First-principles data

Calculations on Mo(C2H4)Cp2Cl adsorbed on Mo(110) with RPBE//rev-vdW-DF2 (remark: the same calculation in rev-vdW-DF2 missed its lab check; some starts fell apart, so it may be short-lived) yield a formation energy (against Mo(s), CH4(g), HCl(g) and H2(g)) of 12.43 eV.
With HSE06 (relaxed in HSE06), we obtain for fluorine interstitial defect in amorphous In-Ga-Zn oxide of metal composition In:Ga:Zn = 2:1:3 (at a site where it rests at charge -1 as a fluoride ion, with F bonded to Zn at 1.94 Å, In at 2.35 Å, Fermi level at the conduction band minimum, against ½F2) (remark: a learned potential made the glass; not checked against measurements; one site in one model) a formation energy (charge -1) of -2.83 eV.
Calculations on an O vacancy near the interface of amorphous HfO2 on amorphous InGaZnO4 (2.4 Å into the amorphous InGaZnO4 from interface 1, at a site bonded to 1 Ga + 2 In + 1 Zn, Fermi level at the VBM of amorphous InGaZnO4, against O2 molecules) with HSE06 hybrid DFT (remark: one site in one model; includes a wider rearrangement of the stack; not checked against measurements) yield a formation energy (charge +1) of 0.82 eV and a formation energy (charge 0) of 3.21 eV.
Calculations on H adatom on Ir(111) precovered with 5.6 CO per nm² (1.61 nm² cell) with optB88-vdW//rev-vdW-DF2 (remark: the same calculation in rev-vdW-DF2 missed its lab check on clean surfaces) yield a formation energy (against H2(g)) of -0.42 eV.